Task: estimate the r²SCAN+rVV10 result for an atomically thin sheet of VPtS4 [#12] (2-layer).
Answer: average DOS within approximately ±0.2 eV of the Fermi level 0.226 states/eV per atom, spin polarization ratio near the Fermi energy 59.11 % and largest on-site spin moment 1.134 μB

Task: estimate the HSE06 result for a (001)-oriented film of Fe2Pt (~11 Å thick).
Answer: net magnetic moment μ 2.28 μB per atom

Q: What does r²SCAN give for Rb2KAs [P63/mmc]?
A: The enthalpy of formation is -0.44 eV per atom.

Task: estimate the LDA result for the neutral F vacancy (6-fold site) in Cs2HgF5 [#123] (relative to the pure elements, supercell of 32 atoms).
Answer: defect formation energy 1.54 eV

Q: What does r²SCAN give for a substitutional Pd impurity at the Pt site (site 3 of 4) in HfPt9Zn2 [#123] (site fraction 1/18)?
A: The ΔE_sub is 0.09 eV.

Q: What does PBEsol give for Fe3Ga2Si4 [#63]?
A: The enthalpy of formation is -0.44 eV per atom.

Q: What does PBEsol give for the neutral Zr vacancy (14-fold site) in Zr6NiGa2 [#189] (simulation box of 27 atoms)?
A: The average DOS within approximately ±0.4 eV of the Fermi level is 1.070 states/eV per atom.

Q: What does r²SCAN give for a neutral F interstitial in FrOsF6 [#148] (simulation box of 24 atoms) (remark: doubtful: the moment doesn't fit the electron count, so bands are partly filled on this k-mesh)?
A: The total spin moment ms of the cell is 9.089 μB and the largest on-site spin moment is 2.179 μB.

Q: What does r²SCAN give for the Ca2Pt2Ge (100) surface [#43] (slab thickness = 7.3 Å)?
A: The average DOS within approximately ±0.2 eV of the Fermi level is 0.545 states/eV per atom.

Q: What does r²SCAN give for ordered Si0.125Ge0.875 [#38]?
A: The maximum phonon frequency at Γ (simulation cell) is 401.8 cm^-1 and the alloy formation energy referenced to the I4/mmm phases of silicon and germanium is 5.742 meV per atom.

Q: What does r²SCAN give for Fe7Ni [#123]?
A: The average DOS within approximately ±0.4 eV of the Fermi level is 0.837 states/eV per atom, the spin polarization ratio near the Fermi energy is -65.51 % and the largest on-site spin moment is 2.658 μB.

Task: estimate the mTASK result for an atomically thin sheet of W2Mo3S2Se8.
Answer: EA 3.65 eV

Q: What does r²SCAN give for the TiRu5Al4 (110) surface [#123] (slab thickness = 8.5 Å)?
A: The average DOS within approximately ±0.2 eV of the Fermi level is 0.800 states/eV per atom.

Q: What does N12 give for Ti2NbSb [#123]?
A: The average DOS within approximately ±0.4 eV of the Fermi level is 0.808 states/eV per atom.

Task: estimate the r²SCAN result for Ga substituting for Ge in SnGe2As4 [P-42m] (1 in 8) (remark: doubtful).
Answer: ΔE_sub -0.14 eV

Task: estimate the OFR2 result for a substitutional Ga impurity at the Ge site in WMoGeSi3 [#63] (doped with 25% gallium).
Answer: average DOS within approximately ±0.4 eV of the Fermi level 0.216 states/eV per atom

Task: estimate the r²SCAN result for CaTl2PbBr6 [#146].
Answer: Voigt–Reuss–Hill shear modulus 5.90 GPa, E_VRH 16.21 GPa, elastic stiffness c11 33.49 GPa, elastic stiffness c12 23.01 GPa, elastic stiffness c13 17.45 GPa and elastic stiffness c33 20.76 GPa

Q: What does PBEsol give for the Rb2CuCl2Br2 (001) surface [#64] (slab thickness = 3.6 Å)?
A: The net magnetic moment μ is 0.14 μB per atom.

Q: What does MACE-MPA-0+D3(BJ) (machine-learned potential) give for neutral antisite Bi on the In sublattice in Bi3InS6 [#36] (relative to the pure elements, supercell of 40 atoms)?
A: The defect formation energy is 1.01 eV.

Q: What does r²SCAN give for HfAu [#51]?
A: The unit-cell parameter a is 4.821 Å, the lattice parameter b is 3.180 Å, the cell parameter along the c axis is 4.989 Å, the mass per unit volume is 16.30 g/cm3, the average nearest-neighbour interatomic distance is 2.887 Å and the mean interatomic distance between hafnium and its 12 nearest neighbouring atoms is 3.028 Å.

Q: What does vdW-DF3-opt2 give for substitutional Ru in Si-III (site fraction 1/64)?
A: The computed E_gap (HOMO-LUMO) is 0.018 eV.

Q: What does LDA give for the neutral Mo vacancy (site 3 of 4) in ordered MoS1.75Te0.25 [#156] (relative to the pure elements, supercell of 36 atoms) (remark: doubtful: it includes the strain energy of another functional's geometry)?
A: The defect formation energy is 6.50 eV.

Task: estimate the HSE06 result for neutral B in an interstitial position in Hf3C2Si [#194] (relative to the pure elements, supercell of 36 atoms) (remark: doubtful: it includes the strain energy of another functional's geometry).
Answer: defect formation energy -0.16 eV

Q: What does HISS give for Pt2NiAl3 [#160]?
A: The average DOS within approximately ±0.4 eV of the Fermi level is 0.331 states/eV per atom.

Task: estimate the r²SCAN result for Al6As5Sb [#21].
Answer: unit-cell parameter a 5.757 Å, lattice parameter b 17.29 Å and cell parameter along the c axis 5.759 Å

Task: estimate the HSE06 result for neutral antisite Ca on the Co sublattice in Ca2CoNi3P4 [#115] (simulation box of 40 atoms) (remark: doubtful: the cells may be in different spin or electronic states, so their differences needn't come from the stated change).
Answer: average DOS within approximately ±0.4 eV of the Fermi level 0.304 states/eV per atom, spin polarization ratio near the Fermi energy 0.98 % and total spin moment ms of the cell 5.364 μB

Q: What does PET-MAD-S 1.6 (machine-learned potential) give for neutral C in an interstitial position in Au3In4Sn2 [#119] (relative to the pure elements, supercell of 45 atoms)?
A: The defect formation energy is 3.52 eV.

Q: What does SevenNet-0 (machine-learned potential) give for Ni9AgAu2C3 [#164]?
A: The mean atomic volume is 11.4 Å³ per atom.

Task: estimate the PBEsol result for a substitutional Pd impurity at the Ni site (next to 2 Fe, 2 Mn and 8 Ni) in MnFeNi6 [#123] (site fraction 1/24).
Answer: ΔE_sub 0.21 eV

Q: What does LDA give for HfZr2TiSi4O16 [#115] (remark: doubtful: it includes the strain energy of another functional's geometry)?
A: The enthalpy of formation is -3.41 eV per atom.

Task: estimate the PBEsol result for the Y2PdAg (110) surface [#123] (slab thickness = 5.0 Å).
Answer: vacuum work function 3.07 eV

Q: What does r²SCAN+D3(BJ) give for an atomically thin sheet of ordered GaSe0.5S0.5 [#44] (1 monolayer)?
A: The cleaving energy is 0.26 J/m^2.